Compound  Case  Theory  Remark  Result
interstitial B at the Σ3 (112)[1-10] symmetric tilt grain boundary in L12 Al3Sc  A = 1.64 nm² per solute  PBEsol  not checked against measurements  lowest segregation energy relative to an interstitial site in bulk Al3Sc (negative = favored) -1.16 eV
CaCu5-type LaCu5  -  LAK  not checked against measurements  (ρ₀λ)_a, constant mean free path 13.8 ×10⁻¹⁶ Ω m²; product of bulk resistivity and electron mean free path for current along c, with constant mean free path 6.74 ×10⁻¹⁶ Ω m²; ρλ averaged over directions at constant λ 10.2 ×10⁻¹⁶ Ω m²
amorphous multicomponent oxide with In, Ga and Zn cations in a mole ratio of 1:3:2  O atom (bonded to 1 In, 1 Ga and 2 Zn at 1.89 to 2.15 Å), quenched, defect-free, sample ID 1  r²SCAN with semicore states  such values missed their lab check; a learned potential made the glass  nuclear quadrupole coupling constant C_Q of ¹⁷O 2.24 MHz
α-cristobalite SiO2(101) with 4.9 Si-CH3 per nm²  recoil ejection of O from the surface, kick along the outward normal to the O atom, which has 2 O-Si bonds to the surface and lies 2.45 Å below the highest atom, 1.63 nm² cell at 0 K, one trajectory after a recoil of 11.92 eV  r²SCAN molecular dynamics  -  magnetization integrated over the atomic spheres of the O at 78.77 fs 1.54 μ_B; magnetization integrated over the atomic spheres of the O at 102.56 fs 1.55 μ_B; magnetization integrated over the atomic spheres of the O at 127.67 fs 1.52 μ_B; magnetization integrated over the atomic spheres of the O at 151.67 fs 1.55 μ_B
one P atom in Pt(111) (substitutional site, top surface layer)  P displaced from the lattice site after relaxation  BEEF-vdW on rescaled rev-vdW-DF2 geometries  the same calculation in rev-vdW-DF2 missed its lab check on pure metals  P-on-Pt defect formation energy E_f (chemical potentials: gas-phase PH3 − 3/2 H2 for P, elemental solid for Pt) -0.89 eV; energy change on moving the impurity to this site from an equivalent site 4.6 Å below the surface -0.56 eV
gas-phase DI process e⁻ + HfF3(OH) → 2e⁻ + HfF3⁺ + OH  -  ωB97M-V//ωB97X-D3(BJ)  not checked against measurements  0 K thermochemical threshold energy 13.80 eV
Mo (110), bare  reaction [CH2O]* + HfCl4 → Cl* + [CH2O]HfCl3* at a full inhibitor layer of trimethoxy(propyl)silane (bound by Si(nPr)(OMe)3 → SiC5H13O2* + CH2O* + ½ H2; 2.0 per nm²), 1.54 nm² surface unit cell  r²SCAN+rVV10  not checked against measurements  transition-state energy referenced to the reactants at infinite separation 0.30 eV; ETS − EIS, with the adsorbed state as initial state (IS) 0.79 eV; E(adsorbed products) − E(separated reactants) -0.86 eV
hydroxylated monoclinic ZrO2(-111), with 4.5 bridging OH per nm²  MoCl5 adsorbed on a full inhibitor layer of bis(dimethylamino)dimethylsilane (bound by SiMe2(NMe2)2 + H* → SiC4H12N* + C2H7N; 2.3 per nm²), less one molecule per cell,, 1.33 nm² cell  ωB97M-V//r²SCAN+rVV10  not checked against measurements; includes a rearrangement of the surface  energy change on adsorption of the intact molecule (negative if bound) -3.94 eV
periclase (magnesia)  Gd-on-Mg substitution (GdMg), q = +1, defect density 1×10²⁰ cm⁻³, without phonon-carrier scattering  PBEsol (partly with r²SCAN force constants) + T-matrix and Boltzmann transport  the same calculation in r2SCAN missed its lab check on dopants that give free carriers; the defect's scattering is probably a little low  phonon thermal conductivity degradation (T = 300 K) 34 %; defect contribution to the thermal resistivity at 300 K 9.5 m K/kW
bixbyite indium sesquioxide  complex formed by an interstitial H atom and a C-on-O substitution (H_i–C_O), net charge -1 e  r2SCAN  such values missed their lab check, which had only other elements  initial-state In 3d BE shift vs. pristine bulk (one atom at 2.2 Å from the defect center, lower-valued of 2 distinct environments there) -0.64 eV; initial-state ΔEB(In 3d) w.r.t. perfect crystal (avg. of 2 atoms at r = 2.2 Å from defect center, higher-valued of 2 site types at this r) -0.49 eV; In 3d EB(defective) − EB(pristine) in the initial-state picture for an atom 2.9 Å from the defect centre -0.23 eV; In 3d EB(defective) − EB(pristine) in the initial-state picture for an atom 3.3 Å from the defect centre -0.39 eV; In 3d binding-energy shift from the defect-free crystal in the initial-state approximation (average of 2 atoms 3.4 Å from the defect center) -0.27 eV
an extra In atom in amorphous SiOₓ with x = 1.5  charge 0, mean over cells' lowest sites  r2SCAN  the glass is a bond-switching model  net spin moment 1 μ_B
P6_3mc ZnO with a substitutional Se_O concentration of 5.9×10²⁰ cm⁻³ (1.39% of O sites)  periodic dopants in charge state q = 0, undoped lattice parameters from r2SCAN, w/o SOC  TASK on r²SCAN geometries  not checked against measurements  doping-induced shift of the lowest sublevel of the split valence band edge -0.099 eV; spectral weight w of the lowest-lying state split from the VB edge 22 %; shift of the second-lowest VBM sublevel (doped − undoped) 0.087 eV; spectral weight w of the second-lowest-lying state split from the VB edge 69 %
aqueous [Zn(H2P2O7)(H2O)4]  octahedral, singlet, ligand bound by 2 phosphoryl O, protonated at phosphoryl O ×2; ligand, in any protonation state: pyrophosphate  B3LYP-D4/C-PCM with 12 explicit outer waters  -  mean length of the Zn–O bonds to the ligand's phosphoryl donors 2.090 Å; Zn–water bond distance (avg.) 2.154 Å; total number of HBs donated to the outer solvating waters 7; number of hydrogen bonds accepted from outer-sphere water molecules 7
silicon (100) surface (2×1) whose dimers each carry one hydrogen atom and one NH2 group, with all the groups on the same side of the row  Si atom (bonded to 2 H and 2 Cl, and to N of the surface) of intact adsorbed SiH2Cl2, coverage 0.85 × 10¹⁴ cm⁻²  HSE06 ΔSCF on r²SCAN+rVV10 geometries  its lab check passed, but had no case like this; at best metastable, as a reacted form is lower  silicon 2p3/2 ionisation energy referred to the adsorbate-free surface's vacuum level after calibration against a single measured line 106.09 eV; XPS chemical shift of Si 2p3/2 from the substrate component 2.74 eV
gas-phase NH2⁺ formation via e⁻ + Zr(NH2)4 → Zr(NH2)3 + NH2⁺ + 2e⁻  -  PBE0-D3(BJ)//ωB97X-D3(BJ)  not checked against measurements  0 K thermochemical threshold energy 15.19 eV
W (110), bare  reaction Ru(tmm)(CO)3 → Ru(CO)3* + tmm* (Ru(tmm)(CO)3 = tricarbonyl(trimethylenemethane)ruthenium), 1.13 nm² surface unit cell  r²SCAN+rVV10  -  partial charge of the reacting W atom at the transition state from Bader analysis 0.41 e; partial charge of the reacting Ru atom at the transition state from Bader analysis 0.26 e